| Formula | System | Method | Remark | Mean length of the bonds involved in the stretch [Å] |
|---|---|---|---|---|
| amorphous SiO$_{2}$ with 4.1 OH/nm² | band of the Si-O stretch of OH bonded to Si (mixed with the bend of OH bonded to Si; motion of the slab's own bonds; the lower in wavenumber of 2 such; one mode per cell) at the reacting site after the step O-H* + SiCl4 → O-SiCl3* + HCl, slab model with a cell area of 1.5 nm² | rev-vdW-DF2 | one small patch, and a learned potential made the glass; the product may have lower forms | 1.644 |